| compound | symmetry | system | method | result |
|---|---|---|---|---|
| CrFeGa2 | P4/mmm | +1.6% uniaxial strain along [110] | PBE | cell volume per atom 13 Å^3/atom |
| rhombohedral magnesium silicon nitride (MgSiN2) | R3m | +3% biaxial strain in the (0001) plane | LDA | strain energy 22.47 meV atom⁻¹; mean in-plane stress σ∥ (positive = tensile) 10.63 GPa |
| rhombohedral AgNiAsBr | R3m | at 3 GPa | PBE+SOC | density of states within about 0.2 eV of the Fermi energy 0.631 states/eV per atom; mean Fermi velocity ⟨vF⟩ 3.372 10⁵ m/s |
| monoclinic Ta3NbN4 | C2 | - | rev-vdW-DF2 | calculated band gap 0.5 eV |